Computed values

rhombohedral francium osmium fluoride FrOsF$_6$ (11-20) surface [No. 148], 4.0 Å thick film
functional: r2SCAN+D3(BJ)-ATM
highest spin moment of any atom: 1.666 μB

rhombohedral holmium oxide fluoride
functional: PBEsol+SOC
highest spin moment of any atom: 3.739 μB
largest absolute orbital contribution to an atom's magnetic moment: 3.515 μB

hexagonal U$_3$O$_8$ (uranium(V,VI) oxide) [No. 189], (10-10) face, 11.7 Å thick film
functional: PBEsol
highest spin moment of any atom: 0.723 μB

tetragonal hafnium molybdenum oxide HfMoO$_4$ [No. 141]
functional: WC
highest spin moment of any atom: 1.652 μB

tetragonal Cl$_2$FFeK [No. 123]
functional: WC
highest spin moment of any atom: 3.475 μB

UO2Cl, sheet
functional: TASK
highest spin moment of any atom: 1.144 μB

tetragonal cesium nickel bromide Cs$_2$NiBr$_5$ (100) surface [No. 107], 7.5 Å thick film
functional: r2SCAN
highest spin moment of any atom: 0.897 μB

cubic cesium manganese bromide Cs$_2$MnBr$_6$ (111) surface [No. 225], 12.2 Å thick film
functional: r2SCAN+rVV10
highest spin moment of any atom: 3.272 μB

CaV2O5 [Pmmn]
functional: rVV10
remark: not the ground state
highest spin moment of any atom: 0.946 μB

monoclinic calcium chromium niobium oxide Ca$_2$CrNbO$_6$ (010) surface [No. 14], 5.5 Å thick film
functional: HSE12
remark: not the ground state
highest spin moment of any atom: 2.418 μB

tetragonal molybdenum vanadium oxide Mo$_2$VO$_6$ (001) surface [No. 136], 4.2 Å thick film
functional: HISS
highest spin moment of any atom: 2.202 μB

ferrous pseudobrookite (FeTi$_2$O$_5$), (001) face, 5.0 Å thick film
functional: HLE16
highest spin moment of any atom: 3.658 μB